{"compound": "wurtzite AlN", "space_group": "P63mc", "system": "Ca on Al's site next to a vacancy of Al, net spin 0 μB at charge 0 and 1 μB at charge -1", "method": "hybrid DFT (HSE06)", "mass-weighted displacement ΔQ between charge states 0 and -1 [amu^½ Å]": 1.60, "ΔR_max between charge states 0 and -1 [Å]": 0.14}
{"compound": "wurtzite GaN", "system": "defect pair of calcium on the gallium site and sulfur on the nitrogen site, spin state with total moment 1 μB for defect charge +1 and 0 μB for defect charge 0", "method": "DFT (r2SCAN)", "remark": "one charge would lose its carrier to a band", "mass-weighted displacement ΔQ between charge states +1 and 0 [amu^½ Å]": 1.13, "ΔR_max between charge states +1 and 0 [Å]": 0.08}
{"compound": "HfO4Zr", "space_group": "Pc, #7", "system": "nitrogen on the oxygen site, O site, 2 Hf + 1 Zr neighbours at a mean 2.11 Å, net moment 1 μB at charge 0 and 0 μB at charge -1, metastable form at charge -1", "method": "DD-r2SCAN", "remark": "one charge is never the lowest (negative U)", "mass-weighted displacement ΔQ between charge states 0 and -1 [amu^½ Å]": 2.84, "ΔR_max between charge states 0 and -1 [Å]": 0.13}
{"compound": "beta-Ga2O3", "space_group": "C2/m", "system": "Au on Ga's site, on the Ga site with 6 O neighbours at a mean 2.00 Å, net spin 1 μB at charge -1 and 0 μB at charge -2", "method": "DD-r2SCAN", "remark": "it has rearranged away from the named sites", "mass-weighted displacement ΔQ between charge states -1 and -2 [amu^½ Å]": 14.50, "ΔR_max between charge states -1 and -2 [Å]": 0.99}
{"compound": "alpha-quartz O2Si", "space_group": "P3_221, #154", "system": "defect pair of fluorine on the oxygen site and hydrogen at an interstitial site, spin magnetic moments of 0 and 1 μB in charge states +2 and +1, respectively, metastable in charge state +1", "method": "DFT (r2SCAN)", "remark": "one charge is never the lowest (negative U); the pair isn't bound at some charges", "mass-weighted displacement ΔQ between charge states +2 and +1 [amu^½ Å]": 9.01, "ΔR_max between charge states +2 and +1 [Å]": 0.71}
{"compound": "β-Si3N4", "space_group": "P63/m", "system": "interstitial Ta, net spin 2 μB at charge +3 and 3 μB at charge +2", "method": "DFT (r2SCAN)", "mass-weighted displacement ΔQ between charge states +3 and +2 [amu^½ Å]": 0.63, "ΔR_max between charge states +3 and +2 [Å]": 0.05}
{"compound": "m-O2Zr", "system": "arsenic on the oxygen site, O site with 4 Zr ligands, mean bond length 2.21 Å, net spin moment 0 μB when the charge is +5 and 1 μB when it is +4, metastable geometry at charge +5", "method": "hybrid DFT (HSE06)", "remark": "it has rearranged away from the named sites; one charge is never the lowest (negative U); an unsure charge correction", "mass-weighted displacement ΔQ between charge states +5 and +4 [amu^½ Å]": 7.33, "ΔR_max between charge states +5 and +4 [Å]": 0.60}
{"compound": "monoclinic HfO2", "space_group": "P2_1/c, #14", "system": "defect pair of titanium on the hafnium site and a missing oxygen atom, O site with 3 Hf ligands, mean bond length 2.08 Å, net spin moment 2 μB when the charge is 0 and 1 μB when it is -1, metastable geometry at charge -1", "method": "DFT (r2SCAN)", "remark": "the spin is unsure", "mass-weighted displacement ΔQ between charge states 0 and -1 [amu^½ Å]": 3.12, "ΔR_max between charge states 0 and -1 [Å]": 0.17}
{"compound": "theta-Al2O3", "system": "missing oxygen atom, O site with 3 Al ligands, mean bond length 1.79 Å, net spin moment 0 μB when the charge is 0 and 1 μB when it is -1", "method": "HISS", "mass-weighted displacement ΔQ between charge states 0 and -1 [amu^½ Å]": 1.51, "ΔR_max between charge states 0 and -1 [Å]": 0.13}
{"compound": "diamond cubic Si", "space_group": "Fd-3m", "system": "Ge on Si's site next to interstitial C, net spin 0 μB at charge 0 and 1 μB at charge -1", "method": "DFT (r2SCAN)", "mass-weighted displacement ΔQ between charge states 0 and -1 [amu^½ Å]": 1.75, "ΔR_max between charge states 0 and -1 [Å]": 0.30}
{"compound": "4H-CSi", "system": "defect pair of boron on the carbon site and a missing carbon atom, kk configuration on C sites, total magnetic moment 0 μ_B for q = +1 and 1 μ_B for q = 0", "method": "HISS", "mass-weighted displacement ΔQ between charge states +1 and 0 [amu^½ Å]": 1.84, "ΔR_max between charge states +1 and 0 [Å]": 0.18}